First-principles data

romarchite (stannous oxide) by PBEsol+D3(BJ) => DOS near E_F (about ±0.2 eV) 0.055 states/eV per atom
VZn3 (Pm-3m) by DFT-r2SCAN => DOS near E_F (about ±0.2 eV) 0.460 states/eV per atom, avg. Fermi velocity v_F 3.877 10⁵ m/s
Pt3NiSi4 (Pm), -1% biaxial strain in the (001) plane by DFT-PBE => DOS near E_F (about ±0.2 eV) 0.290 states/eV per atom, total energy per atom referenced to zero strain 2.567 meV per atom, half-trace of the in-plane stress tensor (compression negative) -2.757 GPa
Sr2RuO2S2 (I4/mmm) by WC => DOS near E_F (about ±0.2 eV) 0.507 states/eV per atom, spin polarization near E_F -34.23 %, maximum atom-resolved spin moment 1.183 μB
PbGeCSi (R3m), pressure: 16 GPa by DFT-r2SCAN => DOS near E_F (about ±0.2 eV) 0.294 states/eV per atom, avg. Fermi velocity v_F 11.08 10⁵ m/s
ordered Sn0.5Ge0.5 (Imm2), [010] axis strained uniaxially by -2% by DFT-PBEsol => DOS near E_F (about ±0.2 eV) 0.089 states/eV per atom, total energy per atom referenced to zero strain 2.917 meV per atom, uniaxial stress (tension positive) -1.602 GPa
Pt5TlSi (P4/mmm) by AM05 => DOS near E_F (about ±0.2 eV) 0.463 states/eV per atom
IrCuAl4 (P4/mmm) by DFT-PBEsol (remark: doubtful: the k-mesh, or the interpolation on it, may be too coarse) => DOS near E_F (about ±0.2 eV) 0.412 states/eV per atom
PtPd2NiSi2 (P-4m2) by DFT-PBEsol => DOS near E_F (about ±0.2 eV) 0.505 states/eV per atom
HfNbO4 (Cmmm) by DFT-r2SCAN => DOS near E_F (about ±0.2 eV) 0.433 states/eV per atom, ΔE relative to R-3m -82.77 meV per atom
tantalum metal (Ta) (Im-3m) by SCAN => DOS near E_F (about ±0.2 eV) 1.295 states/eV per atom, avg. Fermi velocity v_F 6.267 10⁵ m/s
NbNiGe2Si2 (C2), pressure: 10 GPa by DFT-PBEsol => DOS near E_F (about ±0.2 eV) 0.655 states/eV per atom
Nb3Sb (Pm-3n), +1% biaxial strain in the (111) plane by optB88-vdW => DOS near E_F (about ±0.2 eV) 0.641 states/eV per atom
Hf2WN3 (Immm), pressure: 12 GPa by revPBE => DOS near E_F (about ±0.2 eV) 0.344 states/eV per atom
PtCuSn2 (P-3m1), ε_biax = +1.6% in the (0001) plane by DFT (LDA) => DOS near E_F (about ±0.2 eV) 0.409 states/eV per atom, avg. Fermi velocity v_F 8.489 10⁵ m/s
MgSnH3 (Cmcm) by DFT (LDA) => DOS near E_F (about ±0.2 eV) 0.181 states/eV per atom
B2 ScAg (Pm-3m) by rev-vdW-DF2 => DOS near E_F (about ±0.2 eV) 0.842 states/eV per atom, avg. Fermi velocity v_F 4.358 10⁵ m/s, G_H 30.12 GPa, Young's modulus E in the Hill approximation 80.88 GPa, second-order elastic constant C11 107.2 GPa, second-order elastic constant C12 74.86 GPa
Nb2SSeTe2 (P3m1) by DFT-PBEsol => DOS near E_F (about ±0.2 eV) 1.110 states/eV per atom
YS (Fm-3m), on the lattice of LaS by DFT-PBE => DOS near E_F (about ±0.2 eV) 0.606 states/eV per atom, avg. Fermi velocity v_F 6.837 10⁵ m/s
CrPC (R-3m) by r2SCAN+rVV10 => DOS near E_F (about ±0.2 eV) 0.475 states/eV per atom
ordered Sn0.3Si0.7 (R3m), [11-20] axis strained uniaxially by +3% by DFT-PBE => DOS near E_F (about ±0.2 eV) 0.038 states/eV per atom
La3Tl (Pm-3m), ε_biax = +1.2% in the (001) plane by DFT-PBEsol => DOS near E_F (about ±0.2 eV) 1.333 states/eV per atom, avg. Fermi velocity v_F 2.866 10⁵ m/s, total energy per atom referenced to zero strain 1.249 meV per atom, half-trace of the in-plane stress tensor (compression negative) 0.625 GPa
Pb2NiN2 (I4/mmm), pressure: 4 GPa by DFT (LDA) => DOS near E_F (about ±0.2 eV) 0.809 states/eV per atom
BeGeCTe (I2_12_12_1), -2.4% strain along [100], no Poisson relaxation by DFT-PBEsol => DOS near E_F (about ±0.2 eV) 0.173 states/eV per atom, total energy per atom referenced to zero strain 4.894 meV per atom, uniaxial stress (tension positive) -3.538 GPa